Simulation summary

AgCu3In (space group P-1), neutral In vacancy, 30-atom cell, from the pure elements by PBEsol → formation energy E_f 1.45 eV
Au₃Cu₈ (space group C2/m), neutral point defect V_Au (next to 12 Cu), in the gold-rich limit, using a cell of 33 atoms by r2SCAN → formation energy E_f 1.63 eV
Ta3W2Fe (space group P4/mmm), neutral W vacancy, 24-atom cell, from the pure elements by r2SCAN+rVV10 → formation energy E_f 3.20 eV
RbKSn₂Bi₂ (space group P3m1), neutral point defect V_Sn (site 1 of 2), 24-site supercell, all Δμ = 0 relative to the elemental phases by HSE06 (remark: doubtful: it includes the strain energy of another functional's geometry) → formation energy E_f 1.49 eV
Sr₄Zn₃Ga (space group Pmm2), neutral point defect Gaᵢ, 32-site supercell, all Δμ = 0 relative to the elemental phases by r2SCAN → formation energy E_f 0.08 eV
GaAl₄Se₇ (space group Pmn2₁), neutral point defect Al_Se (site 1 of 4), 24-site supercell, all Δμ = 0 relative to the elemental phases by HSE06 (remark: doubtful: it includes the strain energy of another functional's geometry) → formation energy E_f 1.53 eV
TaMo₃Se₇Te (space group P3m1), neutral point defect Se_Mo (site 2 of 3), 36-site supercell, all Δμ = 0 relative to the elemental phases by rVV10 → formation energy E_f 4.09 eV
NbWRu₂O₈ (space group Pmmm), neutral point defect V_Ru (site 2 of 2), 36-site supercell, all Δμ = 0 relative to the elemental phases by LAK (remark: doubtful: it includes the strain energy of another functional's geometry) → formation energy E_f 2.11 eV